Simulation summary

amorphous InGaZnO4 generated with a cooling rate of 3 K/ps, Zn atom (neighbours O at 1.98, 2.00, 2.01 and 2.09 Å; H at 1.81 Å; nearest metal Zn at 2.78 Å; 1.81 Å from the defect) at interstitial H (charge 0; as H on metal; nearest metals Zn at 1.8 Å, Zn at 1.9 Å, In at 2.5 Å, Ga at 2.8 Å and Zn at 3.4 Å) by HSE06 on r2SCAN geometries (remark: a learned potential made the glass; the structure isn't a minimum in HSE06; the isotropic part lacks core polarization; this form is never the stable one in HSE06) -> ⁶⁷Zn isotropic hyperfine parameter A_iso -39.7 MHz, ⁶⁷Zn hyperfine principal value (smallest in magnitude) -24.7 MHz, principal value of A(⁶⁷Zn) with the second-largest magnitude -40.7 MHz, largest-magnitude principal value of the ⁶⁷Zn hyperfine tensor -53.7 MHz
amorphous Ga-Zn oxide (Ga:Zn = 1:5), Zn atom (neighbours O at 1.93, 1.95, 1.96 and 2.00 Å; nearest metal Ga at 2.96 Å; 2.84 Å from the defect) at an O vacancy (charge +1; the missing O was bonded to 1 Ga and 2 Zn; nearest metals Ga at 1.8 Å, Zn at 1.9 Å, Zn at 2.6 Å, Zn at 2.8 Å and Zn at 2.9 Å) by LAK on r2SCAN geometries (remark: not checked against measurements; a learned potential made the glass; the isotropic part lacks core polarization; this form is never the stable one in HSE06) -> ⁶⁷Zn isotropic hyperfine parameter A_iso -9.3 MHz, ⁶⁷Zn hyperfine principal value (smallest in magnitude) -8.7 MHz, principal value of A(⁶⁷Zn) with the second-largest magnitude -9.5 MHz, largest-magnitude principal value of the ⁶⁷Zn hyperfine tensor -9.7 MHz